Crystal & Symmetry & System & Functional & Calculated E$_{gap}$ [eV] \\
\hline
Al$_3$B$_5$N$_8$ & Cm, #8 & +2% uniaxial strain along [100], other dimensions held & HSE06@PBE & 4.7 \\